Simulation summary

K2Rb3IO6 (C2/m) was studied in r2SCAN, where its stiffness coefficient c46 equals -2.9 GPa.
Within r2SCAN, ThB2O5 (C2/c) is found to have a stiffness coefficient c11 of 221 GPa, a stiffness coefficient c12 of 42.3 GPa, a stiffness coefficient c13 of 82.7 GPa, a stiffness coefficient c22 of 224 GPa, a stiffness coefficient c23 of 7.5 GPa and a stiffness coefficient c33 of 88.1 GPa.
Within r2SCAN, GaAg2PdSc4 (R-3m) is found to have a stiffness coefficient c11 of 150 GPa, a stiffness coefficient c12 of 75.3 GPa, a stiffness coefficient c13 of 62.3 GPa, a stiffness coefficient c33 of 163 GPa, a stiffness coefficient c44 of 34.9 GPa and a stiffness coefficient c14 of -14.0 GPa.
MgCa8N4 (I4/m) was studied in r2SCAN, where its stiffness coefficient c16 equals 9.1 GPa.
Cr3TlSe5 (C2/m) was studied in r2SCAN, where its stiffness coefficient c44 equals 37.3 GPa, its stiffness coefficient c55 equals 24.9 GPa, its stiffness coefficient c66 equals 22.4 GPa, its stiffness coefficient c15 equals -4.6 GPa, its stiffness coefficient c25 equals 1.6 GPa and its stiffness coefficient c35 equals -4.4 GPa.
Tm2Te5O13 (P-1) was studied in r2SCAN+rVV10, where its stiffness coefficient c45 equals 1.7 GPa, its stiffness coefficient c46 equals 1.2 GPa and its stiffness coefficient c56 equals -4.0 GPa.
Within r2SCAN+rVV10, SnMgAg2Se4 (I-42m) is found to have a stiffness coefficient c11 of 59.1 GPa, a stiffness coefficient c12 of 48.0 GPa, a stiffness coefficient c13 of 46.7 GPa, a stiffness coefficient c33 of 65.9 GPa, a stiffness coefficient c44 of 15.3 GPa and a stiffness coefficient c66 of 19.9 GPa.
Within r2SCAN+rVV10, PtSbSe4 (C2/m) is found to have a stiffness coefficient c44 of 27.0 GPa, a stiffness coefficient c55 of 12.8 GPa, a stiffness coefficient c66 of 10.3 GPa, a stiffness coefficient c15 of -2.6 GPa, a stiffness coefficient c25 of -0.6 GPa and a stiffness coefficient c35 of -10.4 GPa.
Sr2SnS3F2 (Pnma) was studied in r2SCAN, where its stiffness coefficient c11 equals 93.8 GPa, its stiffness coefficient c12 equals 38.7 GPa, its stiffness coefficient c13 equals 22.8 GPa, its stiffness coefficient c22 equals 92.8 GPa, its stiffness coefficient c23 equals 37.1 GPa and its stiffness coefficient c33 equals 75.4 GPa.
NbSbF10 (P-1) was studied in r2SCAN+rVV10, where its stiffness coefficient c45 equals 0.7 GPa, its stiffness coefficient c46 equals -1.7 GPa and its stiffness coefficient c56 equals -1.1 GPa.
Bi14PdBr16 (P-1) was studied in r2SCAN+rVV10, where its stiffness coefficient c45 equals 1.9 GPa, its stiffness coefficient c46 equals -0.6 GPa and its stiffness coefficient c56 equals -1.3 GPa.
Zn2Pd (C2/c) was studied in r2SCAN, where its stiffness coefficient c44 equals 12.9 GPa, its stiffness coefficient c55 equals 0.9 GPa, its stiffness coefficient c66 equals 41.1 GPa, its stiffness coefficient c15 equals 1.4 GPa, its stiffness coefficient c25 equals 5.8 GPa and its stiffness coefficient c35 equals -4.4 GPa.